| Formula | Symmetry | System | Method | Remark | Result |
|---|---|---|---|---|---|
| NaGaO$_2$ (sodium metagallate) | No. 62 | - | G0W0 from r2SCAN | - | offset of the lowest direct bandgap above the fundamental bandgap in one-shot GW before excitonic corrections 0.01 eV |
| Dy$_3$NiPd | No. 12 | H at an interstitial site (H$_{i}$) | r²SCAN | 4f moments left out | binding energy (BE) of one additional H atom 1.01 eV; change in cell volume induced by one extra hydrogen atom 2.1 Å3; change in total cell magnetisation on addition of one hydrogen atom -0.74 Bohr magnetons |
| B$_8$N$_{12}$O$_7$Sr$_9$ | No. 6 | - | r2SCAN+rVV10 | - | maximum on-site magnetic moment 0.28 Bohr magnetons; spontaneous magnetization 0.00 T; energy by which FM order is favored over the best competing order -63 meV per magnetic atom |
| NbO$_6$RbTe | No. 115 | - | r2SCAN+rVV10 | - | formation energy -2.08 eV/atom |